With DFT (PBEsol), we obtain for MgGeSb2 in Pna21 (-1% biaxial strain in the (001) plane) (remark: doubtful: the gap is so narrow that the bands may be inverted) an effective mass of electrons of 0.34 m0.
Calculations on Cd5Zn5S2Te8 in Cm (+2% biaxial strain in the (100) plane) with DFT (PBEsol) yield an effective mass of electrons of 0.08 m0.